Simulation summary

AM05 predicts that tetragonal Al3PdCo2 (P4/mmm) has an average DOS within approximately ±0.2 eV of the Fermi level of 0.386 states/eV per atom, a Hill-averaged shear modulus GH of 98.86 GPa, a modulus of elasticity (Hill average) of 251.7 GPa, an elastic constant C11 of 327.0 GPa, an elastic constant C12 of 83.59 GPa and an elastic constant C13 of 151.4 GPa. r2SCAN meta-GGA predicts that tetragonal Ni3Ti5 (P4/mmm) has an average DOS within approximately ±0.2 eV of the Fermi level of 0.964 states/eV per atom, a Hill-averaged shear modulus GH of 50.16 GPa, a modulus of elasticity (Hill average) of 135.6 GPa, an elastic constant C11 of 230.6 GPa, an elastic constant C12 of 105.1 GPa and an elastic constant C13 of 135.1 GPa. HSE06 hybrid DFT gives BaGe2 (R-3m) (on the lattice of SrGe2) an average DOS within approximately ±0.2 eV of the Fermi level of 0.146 states/eV per atom. r2SCAN meta-GGA gives cubic ZnCoRuTa (F-43m) an average DOS within approximately ±0.2 eV of the Fermi level of 0.129 states/eV per atom.